DFT results

## AgNCO [Cmcm]
MACE-MPA-0+D3(BJ) (machine-learned potential) results
atomic volume: 16 Å3/atom

## rhombohedral Nb1 S3 V2 [R32]
DFT (LDA) results
atomic volume: 13 Å3/atom

## rhombohedral ordered Ge0.5Sn0.5S0.75Se0.25 [R3m]
DFT (PBEsol) results
atomic volume: 22 Å3/atom

## orthorhombic Al2 In2 N1 P3 [Amm2], (001) plane strained biaxially by -3%
HISS results
atomic volume: 19 Å3/atom

## tetragonal ordered InP0.75Sb0.25 [I-42m]
GFN1-xTB (tight binding) results
atomic volume: 28 Å3/atom

## tetragonal ordered Sc2Hf0.5Ti0.5In3 [I4/mmm], (001) plane strained biaxially by +2.25%
DFT (r2SCAN) results
atomic volume: 22 Å3/atom

## tetragonal ordered ZrSiTe0.5Se0.5 [P4mm], (110) plane strained biaxially by +1%
DFT (PBEsol) results
atomic volume: 20 Å3/atom

## CdHg4STe4 [Imm2]
r2SCANh results
atomic volume: 33 Å3/atom

## orthorhombic Au6 Hg2 Pt3 Zn1 [Cmm2]
DFT (r2SCAN) results
atomic volume: 17 Å3/atom

## In3AsS3 [Cm]
AM05 results
atomic volume: 28 Å3/atom

## cubic K1 Rb1 Te1 [F-43m]
r2SCAN+rVV10 results
atomic volume: 48 Å3/atom

## cubic Ag1 Sc1 Zn2 [F-43m]
HISS results
atomic volume: 17 Å3/atom